First-principles data

RbGaHf2O6 (#123) ((110)-plane biaxial strain: +4.5%, cell clamped out of plane) was studied in HSE06@PBE, where its computed electronic band gap equals 3.04 eV.
GeSiCSn (#24) (ε_[010] = -1%, uniaxial) was studied in DFT-HSE06, where its first-shell C bond distance (max.) equals 1.931 Å and its mean transverse normal strain equals 0.291 %.
Within DFT-PBEsol, Ga3In2 (R-3m) is found to have a D_calc of 6.654 g/cm3, a mean distance to the closest neighbouring atom of 2.811 Å, a unit cell dimension a of 4.435 Å, a unit-cell parameter c of 19.29 Å and an average nearest-neighbor distance at the 6-coordinate In site of 2.987 Å.
Mn2STe (#26) was studied in PBEsol+SOC, where its net magnetization equals 2.44 μB/atom.
Within DFT-HSE06, Ta2W3Mo2 (R-3m) is found to have an elastic tensor component C33 of 386.1 GPa, an elastic tensor component C44 of 148.3 GPa, a Poisson's ratio (Hill) of 0.307, a longitudinal acoustic velocity (polycrystalline average) of 5.286 km s⁻¹, a speed of sound (shear waves, polycrystal) of 2.792 km s⁻¹ and a Debye temperature derived from elastic moduli of 367.3 K.
Ta3NbO10 (#8) (ε_biax = +0.8% in the (001) plane) was studied in DFT-r2SCAN, where its total energy per atom referenced to zero strain equals 2.736 meV per atom and its avg. in-plane stress (+ = tension) equals 4.134 GPa.
NiCu5Sn2 (#25) was studied in DFT-r2SCAN, where its cell volume per atom equals 13.7 Å³ per atom.
Within PET-OMat-S (machine-learned potential), Mo3Co2Ni (#187) (remark: without LO-TO splitting) is found to have a highest Γ-point phonon frequency of 238 1/cm.
Within SevenNet-0 (machine-learned potential), Cu4ZnCdAl2Te8 (#38) (ε_biax = -1% in the (001) plane) is found to have a total energy per atom referenced to zero strain of 0.599 meV per atom and an avg. in-plane stress (+ = tension) of -0.340 GPa.
CoNi3SiGe (P3m1) was studied in MACE-MPA-0 (machine-learned potential) (remark: without LO-TO splitting), where its highest Γ-point phonon frequency equals 337 1/cm.
Within optB86b-vdW, PtCu2Al3 (#164) is found to have a DOS within ~0.2 eV of EF of 0.237 states/eV per atom.
Within SevenNet-0 (machine-learned potential), DyGaH4F2 (#139) is found to have a lowest Γ-point phonon frequency excluding acoustic modes (imaginary reported as negative) of -362.9 1/cm.
Pd7Sn (#225) was studied in MACE-MPA-0 (machine-learned potential), where its Hill-averaged shear modulus GH equals 43.63 GPa, its VRH Young's modulus equals 118.9 GPa, its elastic tensor component C11 equals 174.6 GPa, its elastic tensor component C12 equals 128.9 GPa, its elastic tensor component C44 equals 67.18 GPa and its Poisson's ratio (Hill) equals 0.362.
Within rev-vdW-DF2, Y3PSb2 (#164) (ε_biax = +1.5% in the (0001) plane) is found to have a DOS within ~0.2 eV of EF of 0.159 states/eV per atom.
Y2Pd3ZnSi4 (#115) was studied in PET-OMAD-S (machine-learned potential), where its cell volume per atom equals 16.8 Å³ per atom.
K2PdHg2Cl8 (#12) was studied in DFT-HSE06, where its computed minimum direct energy gap equals 3.480 eV and its mh* (harmonic average over directions) equals 2.853 m_e.